{"compound": "ordered NbW0.5Mo0.5(110) surface", "space_group": "P4/mmm, tetragonal", "system": "thickness t = 4.5 Å", "method": "r²SCAN+rVV10", "surface energy [J m-2]": 3.16}
{"compound": "Sc6Te3SeS2", "space_group": "C2/m", "method": "DFT-r2SCAN", "mean density of states in a window of roughly ±0.4 eV centred on E_F [states/eV per atom]": 0.469}
{"compound": "MgCd2HgTe4", "space_group": "P3m1", "method": "MACE-MPA-0+D3(BJ) (machine-learned potential)", "remark": "without LO-TO splitting", "highest-frequency Γ mode without LO–TO splitting [1/cm]": 245}
{"compound": "PbCuY(10-10) surface", "space_group": "P63mc, hexagonal", "system": "thickness t = 11.8 Å", "method": "DFT-r2SCAN", "surface energy [J m-2]": 1.41}
{"compound": "Zn5VHf6(010) surface", "space_group": "Cmmm, orthorhombic", "system": "thickness t = 13.9 Å", "method": "SevenNet-0 (machine-learned potential)", "surface energy [J m-2]": 1.52}
{"compound": "ZrSc4N5(010) surface", "space_group": "Immm, orthorhombic", "system": "thickness t = 8.9 Å", "method": "r²SCAN+SOC", "mean density of states in a window of roughly ±0.2 eV centred on E_F [states/eV per atom]": 0.149}
{"compound": "ZrCoGe", "space_group": "Pnma", "system": "(001) surface, 10.7 Å film", "method": "DFT-PBEsol", "E_vac − E_F [eV]": 3.57}
{"compound": "LaH2Cl", "space_group": "R-3m, rhombohedral", "method": "TASK", "directional harmonic mean hole mass ⟨1/m_h*⟩⁻¹ [m_0]": 0.537}